DFT results

We ran rev-vdW-DF2 on the band of the symmetric C-H stretch of CH3 bonded to C (one mode per cell) at the reacting site after the step O-H* + Si(nPr)(OMe)3 → O-Si(nPr)(OMe)2* + MeOH on OH-terminated amorphous SiO2 (4.1 OH nm⁻²) (cell covering 1.5 square nanometres) (remark: such values missed their lab check in r2SCAN+rVV10; one small patch, and a learned potential made the glass; the product may have lower forms) and found that its harmonic wavenumber is 2936 cm-1.
We ran PBEsol on the band of the N-H stretch of weakly hydrogen-bonded NH bonded to two Si (one mode per cell) at the reacting site after the step N-H* + SiMe3(NMe2) → N-SiMe3* + HNMe2 on Si(100)-(2×1), with one NH2 and one H on each dimer, and every NH2 on the same side of the row (1.2 nm² cell) (remark: the product may have lower forms) and found that its harmonic wavenumber is 3185 cm-1.
When the band of the antisymmetric deformation of CH3 bonded to C (mixed with the antisymmetric deformation of CH3 bonded to N; scissor of CH2 bonded to C and N; 10 modes per cell) at the reacting site after the step Hf(NEtMe)4 → Hf(NEtMe)3* + NEtMe* on bare beta-Si3N4 (0001) (cell covering 1.5 square nanometres) is calculated with PBEsol (remark: such values missed their lab check in r2SCAN+rVV10; the product may have lower forms), the harmonic wavenumber (intensity-weighted mean) is 1398 cm-1.
When C on Al's site next to F on O's site in alpha-Al2O3 (R-3c) (charge 0, C1 symmetry, local vibrational mode: the highest of 2) is calculated with r2SCAN (remark: its lab check passed, but had no case like this), the harmonic wavenumber is 979 cm-1 and the harmonic wavenumber (¹³C in place of ¹²C at the defect's C) is 951 cm-1.